InGaO₃(0001) surface [R-3, No. 148], 14.1 Å slab by vdW-DF-C09 -> VBM depth below vacuum 6.29 eV
ZnSiPAs(010) surface [Cc, No. 9], 7.7 Å slab by r²SCAN -> VBM depth below vacuum 5.54 eV
Al₃PAs₂(11-20) surface [P3m1, No. 156], 6.0 Å slab by r²SCAN -> VBM depth below vacuum 5.64 eV
Cs₂NF, (100)-oriented slab, thickness t ≈ 7 Å (ordered-cell indices) by GGA-PBEsol -> VBM depth below vacuum 4.10 eV
GaN(11-20) surface, 14.3 Å slab by GGA-PBEsol -> VBM depth below vacuum 5.93 eV [experiment: GaN (P63mc): ionisation energy 7.5 eV (p-type; sum of electron affinity and band gap)]
WSTe, neutral S vacancy in a sheet, 36-atom cell by r²SCAN (remark: doubtful) -> VBM depth below vacuum 4.21 eV
Ga₃PAs₂(010) surface [Imm2, No. 44], 11.8 Å slab by HSE06@PBE -> VBM depth below vacuum 5.37 eV
ordered Sc₂Se₁.₅Te₁.₅ [P2/m, No. 10], atomically thin sheet, 1-layer-thick film by LDA -> VBM depth below vacuum 5.65 eV
orthorhombic CdSnO₃(001) surface, 8.2 Å slab by GGA-PBEsol -> VBM depth below vacuum 6.66 eV
Ge(111) surface, 16.4 Å film with H-terminated surfaces by PBE+D3(BJ) -> VBM depth below vacuum 4.38 eV
GaAlN2 [P3m1], (11-20) surface, 9.5 Å film by GGA-PBE -> VBM depth below vacuum 5.79 eV
ordered AlP₀.₅As₀.₅(11-20) surface [R3m, No. 160], 5.9 Å slab by LDA -> VBM depth below vacuum 5.48 eV
GeSb2Se2Te2 [R3m], sheet, 1 layer by vdW-DF-C09 (remark: doubtful) -> VBM depth below vacuum 5.05 eV
ordered Hf₀.₅Ti₀.₅O₂, (001)-oriented slab, thickness t ≈ 7 Å (ordered-cell indices), Te substitution at the outermost O sites by GGA-PBEsol -> VBM depth below vacuum 5.15 eV
SrC₂-I(110) surface, 8.7 Å slab by r²SCAN -> VBM depth below vacuum 4.81 eV
geikielite (MgTiO3) [R-3], (11-20) surface, 10.1 Å film by GGA-PBE -> VBM depth below vacuum 6.84 eV
TiO₂(010) surface [Pnma, No. 62], 9.4 Å slab by PBE+rVV10L -> VBM depth below vacuum 7.34 eV [experiment: TiO2 (phase not stated): ionisation energy 7.3 eV]
ordered Ga₀.₈Al₀.₂As(010) surface [Cm, No. 8], 8.0 Å slab by r²SCAN -> VBM depth below vacuum 5.29 eV
BiSbTe₃ [R3m, No. 160], atomically thin sheet, 3 ML by PBE+D3(BJ) (remark: doubtful) -> VBM depth below vacuum 4.77 eV
ordered In₀.₅Ga₀.₅S [R3m, No. 160], atomically thin sheet, 4 ML by PBE+D3(BJ) (remark: doubtful) -> VBM depth below vacuum 6.25 eV
V₂O₅(010) surface [Pmmn, No. 59], 5.8 Å slab by r²SCAN -> VBM depth below vacuum 6.54 eV
CaZn₂As₂(10-11) surface [P-3m1, No. 164], 6.4 Å slab by GGA-PBE -> VBM depth below vacuum 4.74 eV
α-cristobalite SiO₂(001) surface, 7.0 Å slab by GGA-PBEsol -> VBM depth below vacuum 8.11 eV [experiment: SiO2 (amorphous): ionisation energy 9.4 eV]
GaAl₂P₂N(100) surface [Imm2, No. 44], 7.2 Å slab by AM05 -> VBM depth below vacuum 5.05 eV
ordered Cd₀.₂Zn₀.₈S₀.₈Se₀.₂(11-20) surface [R3m, No. 160], 3.9 Å slab by GGA-PBEsol -> VBM depth below vacuum 6.01 eV
InGaAlAs3 [Imm2], (100) surface, 8.2 Å film by GGA-PBEsol -> VBM depth below vacuum 5.01 eV
BN [Fmm2, No. 42], atomically thin sheet, 3 ML by GGA-PBE -> VBM depth below vacuum 5.71 eV
MnP₂SnS₆ [C2, No. 5], atomically thin sheet, 1-layer-thick film by LDA -> VBM depth below vacuum 5.66 eV
BP, (110)-oriented slab, ~10 Å thick, outermost P replaced by As by HSE06@PBE -> VBM depth below vacuum 5.59 eV
Sc4SeTe5 [Cm], sheet, 1 layer by vdW-DF -> VBM depth below vacuum 5.34 eV
InAl2P2As [P3m1], (11-20) surface, 8.0 Å film by HSE06@PBE -> VBM depth below vacuum 5.77 eV
marcasite-type FeSe2 [Pnnm], (010) surface, 14.5 Å film by GGA-PBEsol (remark: doubtful) -> VBM depth below vacuum 4.89 eV